Simulation summary

We ran PET-OMAD-S (machine-learned potential) on AlBN2 (P-4m2) and found that its K0 is 261 GPa.